DFT results

Calculations on Mn3Sn in Fm-3m with r2SCAN (remark: not the ground state; without LO-TO splitting) yield a maximum zone-center phonon frequency (no LO-TO splitting) of 208 cm⁻¹.
With HSE06, we obtain for RuPdInGa in Pmmm (remark: doubtful: it includes the strain energy of another functional's geometry) an E_form of -0.49 eV atom⁻¹.